Simulation summary

compound  space group  case  functional  remark  isotropic ²⁹Si hyperfine coupling a [MHz]  axial ²⁹Si hyperfine coupling b (A∥ = a + 2b) [MHz]
4H-silicon carbide  -  interstitial Ta atom, 4H polytype, charge 0, spin 1/2, about C3v symmetry, nucleus: Si with 4 C at 1.87 to 1.89 Å, 3.68 Å from the atom with the most spin, mean of 3 alike  DD-PBE0 on HSE06 geometries  the isotropic part lacks core polarization  -8.64  -0.92
diamond cubic Si  Fd-3m  vacancy of Si next to interstitial O, charge +1, spin 1/2, about C2v symmetry, nucleus: Si with 4 Si at 2.36 to 2.37 Å, 5.76 Å from the atom with the most spin, mean of 2 alike  HSE06  the isotropic part lacks core polarization  -10.1  0.60
alpha-quartz SiO2  P3221  interstitial Pt, charge +1, spin 1/2, about C2 symmetry, nucleus: Si with 4 O at 1.59 to 1.67 Å, 2.78 Å from the atom with the most spin, mean of 2 alike  HSE06  the isotropic part lacks core polarization  2.87  -0.44
beta-silicon nitride  P63/m  interstitial Ta atom, charge +1, spin 1, about S6 symmetry, nucleus: Si with 4 N at 1.72 to 1.76 Å, 3.48 Å from the atom with the most spin, mean of 6 alike  HSE06  the isotropic part lacks core polarization  -6.92  -0.42